First-principles data

compound & space group & case & theory & quadrupole coupling eQVzz/h of ⁷⁵As [MHz] & net spin on the atom (in its Voronoi cell) [electrons] \\
\hline
zinc-blende GaAs & F-43m & complex formed by a tellurium dopant on an arsenic site and gallium on the arsenic site (Te$_{\mathrm{As}}$–Ga$_{\mathrm{As}}$), charge 0, spin 1/2, about Cs symmetry, nucleus: As with 4 Ga at 2.46 to 2.47 Å, 3.99 Å from the atom with the most spin & r²SCAN on HSE06 geometries & 18.2 & 0.062 \\